DFT results

## hydroxylated (0001) surface of hexagonal La<sub>2</sub>O<sub>3</sub> with 10.0 OH groups per square nanometer, band of the Mo-O stretch of O bonded to La and Mo (one mode per cell) at the reacting site after the step O-H* + MoO2Cl2 → O-MoO2Cl* + HCl, 1.2 nm² surface cell
r²SCAN+rVV10 results
remark: such values missed their lab check in r2SCAN+rVV10; one of several forms of this termination; the product may have lower forms
harmonic wavenumber: 892 cm-1
harmonic wavenumber with D in place of H: 884 cm-1

## alpha-Ge, complex of a substitutional carbon dopant and a substitutional silicon dopant, at the measured lattice, charge 0, C3v symmetry, local vibrational mode: the highest of 4, mainly a stretch of Si-C
HSE results
harmonic wavenumber (64-site cell, one k-point): 603 cm-1